First-principles data

At the HSE06 + one-dimensional multiphonon theory level, interstitial H in HfO2 [Pca21] (net spin 0 μB at charge +1 and 1 μB at charge 0) (remark: one charge is never the lowest (negative U); from an extrapolated curve; other routes probably dominate; near or past the s-wave limit, so it only shows fast capture; such values missed their lab check badly, and real capture can be far faster) shows an electron capture cross section by direct multiphonon emission at 300 K for the defect in charge state +1 of 3.1e-15 cm², an electron capture cross section by direct multiphonon emission at 150 K for the defect in charge state +1 of 1.8e-15 cm², an electron capture cross section by direct multiphonon emission at 450 K for the defect in charge state +1 of 4.3e-15 cm², a direct multiphonon rate coefficient for electron capture at T = 300 K into the defect with initial charge q = +1 of 2.6e-08 cm³/s and an activation energy of the electron capture cross-section near 300 K, charge state +1 of 0.02 eV.